First-principles data

When the Zn_Ga-Zr_Ga associate in β-Ga2O3 (in its lowest form at each charge) is calculated with DFT (r2SCAN) (remark: not checked against measurements), the relaxation volume in charge state +1 with the Fermi level at the valence band maximum is 11.1 Å3 and the relaxation volume in charge state +1 with the Fermi level at the conduction band minimum is 18.4 Å3. When Co(iPr-dad)2 adsorbed on Si-terminated CoSi2(111) precovered with 4.0 CH3 per nm² (1.49 nm² cell, iPr-dad: 1,4-diisopropyl-1,4-diazabutadiene) is calculated with r2SCAN+rVV10//rev-vdW-DF2 (remark: the same calculation in rev-vdW-DF2 missed its lab check on clean surfaces), the adsorption energy E_ads (negative = bound) is -0.88 eV and the E_ads − E_ads(clean surface), positive if weaker is 0.56 eV. When a gain peak (mostly the umbrella of CH3 bonded to Si) in the infrared difference spectrum (after less before, reacting groups only, field normal to the surface, 20 cm-1 line width) of the step SiH3CH3(g) → SiH2CH3* + H* (at an adatom and the nearest rest atom (bare Si and bare Si)) on clean Si(111)-2×2 with adatoms (1.5 nm² cell) is calculated with r2SCAN+rVV10 (remark: not checked against measurements; the product may have lower forms), the gain in integrated IR intensity per cell, taken as that of one line of matching height is 1.8 km/mol. When Fe on In's site near the interface of amorphous HfO2 on amorphous In2O3 (3.0 Å into the amorphous In2O3 from interface 1) is calculated with hybrid DFT (HSE06) (remark: one site in one model; one charge is only metastable; the glass itself may hold the carrier; includes a wider rearrangement of the stack; involves a charge at which the stack's own anions bond to each other), the trap energy ET − EV for the +4/+3 transition, with respect to the a-In2O3 valence band is -0.40 eV. When a 6-atom magnesium cluster adsorbed on the α-cristobalite SiO2(101) surface bearing 2.4 trimethylsiloxy and 2.4 OH groups per nm² (lowest form found, unreacted with the surface) is calculated with HSE06+D3(BJ)//r2SCAN+rVV10 (remark: the same calculation in r2SCAN+rVV10 missed its lab check; may include a change of the surface itself; an atom lies within the surface; rests on an intact structure that is metastable against reacting with the surface), the average binding energy per atom of the supported cluster, free-atom reference (positive = bound) is 0.58 eV. When the band of the symmetric N-H stretch of NH2 bonded to Si (one mode per cell) at the reacting site before the step N-HfCl3* + N2H4 → N-HfCl2(NHNH2)* + HCl (earlier: HfCl4 binds at N-H and loses Cl as HCl) on β-Si3N4(0001) with surface densities of 6.0 nm⁻² for NH2 and 6.0 nm⁻² for NH (1.5 nm² cell) is calculated with rev-vdW-DF2 (remark: not checked against measurements), the IR band intensity per simulation cell (electric field along the surface normal) is 2.4 km/mol. We ran ωB97M-V/C-PCM//B3LYP-D4 on the aqueous cleavage of the Ge-Si bond of Ge(SiH3)(OH)2-SiH3 (a cluster model of SiGe) by OH⁻ (2 further explicit waters, etchant at 1 mol/L, associative path) (remark: this method missed its lab check; the change with temperature is unreliable; ωB97M-V's barriers for Ge and SiGe are far above those from measured etch rates) and found that its log10 of the per-bond transition state theory rate in s⁻¹ at 80 °C in 1 M etchant is 4.2. When Sn at the Σ3 (111)[1-10] symmetric tilt grain boundary (coherent twin) in fcc Rh (substituting for Rh, 5.33 solute atoms per nm²) is calculated with LAK + Landauer transport (remark: the same calculation in r2SCAN missed its lab check on pure metals' clean boundaries; the solute hardly binds there; the solute's site lies off the boundary plane; may not be converged), the segregation-induced change in GB specific resistance is 0.322 fΩ m², the area-normalized resistance is 0.390 fΩ m², the mean reflection coefficient for electrons is 46.5 % and the ballistic Landauer conductance per unit area is 1.194 ×10¹⁵ S/m². When the In_Ga-Li_i associate in GaN (charge +1) is calculated with DFT (r2SCAN) (remark: such values missed their lab check), the N 1s binding energy shift relative to defect-free bulk in the initial-state approximation (single atom 0.1 Å from the defect centre) is 0.46 eV, the N 1s binding energy shift relative to defect-free bulk in the initial-state approximation (single atom 3.1 Å from the defect centre) is 0.52 eV, the average change in nitrogen 1s binding energy from its perfect-crystal value for 2 atoms 3.2 Å from the defect center (initial-state approximation) is 0.57 eV, the average change in nitrogen 1s binding energy from its perfect-crystal value for 2 atoms 3.3 Å from the defect center (initial-state approximation) is 0.18 eV, the N 1s binding energy shift relative to defect-free bulk in the initial-state approximation (single atom 3.4 Å from the defect centre) is 0.22 eV and the N 1s binding energy shift relative to defect-free bulk in the initial-state approximation (single atom 4.4 Å from the defect centre) is 0.54 eV. When Ag_Ba in rhombohedral BaTiO3 is calculated with r2SCAN with HSE06 band edges + a polaron self-interaction correction (remark: a charge may not be stable; this method missed its lab check on levels), the E_ZPL (electron capture, initial charge 0) is 2.94 eV, the relaxation energy for electron capture in charge state 0 is 1.06 eV, the mean phonon energy Eph for capture of an electron by the 0 charge state is 52 meV, the lower-bound Huang-Rhys factor for capture of an electron by the defect with charge 0 is 20.3, the classical barrier for nonradiative electron capture in the 0 charge state is 0.82 eV and the photoluminescence linewidth at 300 K for recombination of a conduction-band electron with the defect in charge state 0 is 0.64 eV. When Au_Si in zinc blende SiGe (space group #216) (an ordered alloy, net spin 2 μB at charge +1 and 1 μB at charge 0) is calculated with DFT (r2SCAN) (remark: the spin is unsure; a lower electronic state was found; such values missed their lab check), the photoluminescence linewidth at 0 K for recombination of a conduction-band electron with the defect in charge state +1 is 0.05 eV. When O_i point defect near the interface of a-ZrO2 on a-SiO2 (0.6 Å into the amorphous ZrO2 from interface 1, bonded to 2 O at charge +2, bonded to 2 Si + 1 Zr at charge -2) is calculated with hybrid DFT (HSE06) (remark: one site in one model; the defect moves or rebonds away from this site; its depth differs with its charge), the net spin moment of the cell at charge -1 is 1 μ_B, the O–Si bond length, the shortest bond of the O atom, in charge state -1 is 1.672 Å, the intrinsic atomic orbital (IAO) partial charge of O in charge state -1 is -0.88 e and the highest Hirshfeld atomic spin density, on O, q = -1 is 0.76 μ_B. When gaseous Cu(dmae)2 (name: bis(2-dimethylaminoethoxo)copper) is calculated with G0W0@ωB97X-D3(BJ)//ωB97X-D3(BJ) (remark: not checked against measurements), the binding energy of occupied level 1 counted down from the HOMO, degenerate levels counted once is 7.5 eV, the binding energy of occupied level 2 counted down from the HOMO, degenerate levels counted once is 8.0 eV, the binding energy of occupied level 3 counted down from the HOMO, degenerate levels counted once is 8.2 eV, the binding energy of occupied level 4 counted down from the HOMO, degenerate levels counted once is 8.7 eV, the binding energy of occupied level 5 counted down from the HOMO, degenerate levels counted once is 9.1 eV and the binding energy of occupied level 6 counted down from the HOMO, degenerate levels counted once is 9.3 eV. We ran PBEsol on rescaled RPBE geometries on the He–vacancy complex in Co (space group #225) (ferromagnetic) (remark: not checked against measurements) and found that its log₁₀ cv for 50% He trapping at 100 °C (cv in vacancies per host atom) is -33.5, its log₁₀ cv for 50% He trapping at 400 °C (cv in vacancies per host atom) is -18.5 and its log₁₀ cv for 50% He trapping at 800 °C (cv in vacancies per host atom) is -11.6. We ran r2SCAN+rVV10 on wurtzite AlN co-doped with 2.08% C and 2.08% O on the anion sublattice (stress-free, Al48CN46O cell, uniform polarization reversal through the layered hexagonal structure) (remark: not checked against measurements) and found that its polarization reversal barrier is 213.9 meV per formula unit, its relative energy of the reversed state (initial state = 0, dopants not redistributed) is 0.0 meV per formula unit and its ½ΔP on switching, c-axis component is 129.7 μC/cm2. We ran HSE06 on r2SCAN geometries on an O atom (bonded to 1 In and 3 Zn at 1.94 to 2.23 Å) in amorphous oxide of In and Zn in the atomic ratio 1:5 (defect-free, quenched sample 3) (remark: such values missed their lab check; a learned potential made the glass) and found that its C_Q(¹⁷O) is -2.44 MHz.